{"formula": "GeNiV", "sg": "I4/mmm, tetragonal", "xc": "SCAN", "remark": "doubtful: it includes the strain energy of another functional's geometry", "E_form [eV atom⁻¹]": -0.25}
{"formula": "CeCu2Si2", "sg": "I4/mmm", "xc": "r²SCAN-L", "remark": "doubtful: it includes the strain energy of another functional's geometry", "E_form [eV atom⁻¹]": -0.54}
{"formula": "S2Ta", "sg": "Fmm2, orthorhombic", "case": "relaxed from the Fmm2 structure", "xc": "r²SCAN+rVV10", "E_form [eV atom⁻¹]": -1.25, "observed": "S2Ta (phase not stated): formation enthalpy -354 kJ/mol (298.15 K)"}
{"formula": "GeMoPt", "sg": "Pnma, orthorhombic", "xc": "hybrid DFT (HSE06)", "E_form [eV atom⁻¹]": -0.25}
{"formula": "BaO3Pt", "sg": "P6322, hexagonal", "xc": "DFT (LDA)", "remark": "doubtful: it includes the strain energy of another functional's geometry", "E_form [eV atom⁻¹]": -1.87}
{"formula": "N3NbTaV", "sg": "P3m1, trigonal", "xc": "DFT (LDA)", "remark": "doubtful: it includes the strain energy of another functional's geometry", "E_form [eV atom⁻¹]": -1.58}
{"formula": "Ge3Ni2Zr", "sg": "I4/mmm, tetragonal", "xc": "PET-OMat-S (machine-learned potential)", "E_form [eV atom⁻¹]": -0.48}
{"formula": "F4Gd3Te2", "sg": "I4/mmm, tetragonal", "xc": "DFT (PBEsol)", "E_form [eV atom⁻¹]": -2.94}
{"formula": "C3Ge4PbSi6", "sg": "Imm2, orthorhombic", "xc": "DFT (LDA)", "remark": "doubtful: it includes the strain energy of another functional's geometry", "E_form [eV atom⁻¹]": 0.36}
{"formula": "Cs3NbO4", "sg": "Imm2", "xc": "LAK", "E_form [eV atom⁻¹]": -2.46}
{"formula": "Co8NbTa2W", "sg": "P-4m2, tetragonal", "xc": "DFT (r2SCAN)", "remark": "doubtful: a missing or small moment may come from starting with too little spin, or none", "E_form [eV atom⁻¹]": 0.02}
{"formula": "FeTe6Ti3", "sg": "R-3, rhombohedral", "xc": "PET-OMat-S (machine-learned potential)", "E_form [eV atom⁻¹]": -0.58}
{"formula": "FePbGe", "sg": "Ima2", "xc": "MACE-MPA-0 (machine-learned potential)", "E_form [eV atom⁻¹]": 0.27}
{"formula": "Cu10AlIn", "sg": "P-62m", "xc": "SCAN+rVV10", "E_form [eV atom⁻¹]": -0.07}
{"formula": "V5WFe4", "sg": "P4/mmm", "xc": "TM", "remark": "doubtful: it includes the strain energy of another functional's geometry", "E_form [eV atom⁻¹]": -0.09}
{"formula": "CuPt3Rh", "sg": "I4mm, tetragonal", "xc": "LAK", "remark": "doubtful: it includes the strain energy of another functional's geometry", "E_form [eV atom⁻¹]": -0.04}